Computed values

Task: estimate the r2SCAN result for an O atom (bonded to 2 In and 1 Ga at 1.91 to 2.14 Å) in low-density amorphous structure of InGaZnO4 at 4.75 grams per cubic centimetre (defect-free, quenched sample 2) (remark: such values missed their lab check; a learned potential made the glass).
Answer: quadrupole coupling C_Q of ¹⁷O 4.20 MHz and field-gradient asymmetry η 0.62